We ran r2SCAN+rVV10 on Cs3Dy2ScTe6 (space group C2/m) and found that its conduction-band effective mass is 0.52 m0.
We ran r²SCAN on BaMg2Zr2O7 (space group I4/mmm) and found that its conduction-band effective mass is 0.59 m0.
When Bi<sub>3</sub>NbO<sub>7</sub> (space group C222<sub>1</sub>) is calculated with r²SCAN, the conduction-band effective mass is 0.81 m0.
We ran r²SCAN on Sr<sub>6</sub>Mg<sub>7</sub>H<sub>26</sub> (space group C2/m) and found that its conduction-band effective mass is 1.00 m0.